Calculated properties

r²SCAN+D3(BJ) predicts that a nanosheet of Te2Se (two layers, parallel, Te over Te) (remark: doubtful: a label or description may not fit the structure that was computed) has an electron affinity of 5.32 eV.
LDA predicts that a nanosheet of scandium(III) selenide (two layers, turned 180°, Se over a deeper Se) has an electron affinity of 5.10 eV.
TM predicts that a nanosheet of chromium sulfide chloride (two layers, turned 180°, Cl over Cr) (remark: doubtful) has an electron affinity of 5.52 eV.
r²SCAN+rVV10 gives a sheet of Sb2S2Te (two layers, parallel, S over Te) an electron affinity of 4.89 eV.